Calculations on Mo3AsP2 (space group P-62c) with PET-OMat-S (machine-learned potential) yield a transverse elastic wave velocity in the polycrystal of 4.097 km s⁻¹ and an elastic Debye temperature θD of 546.7 K.
With PBEsol, we obtain for Cr2RhAu5 (space group I4/mmm) (remark: without LO-TO splitting) a highest optical phonon frequency at Γ of 208 1/cm.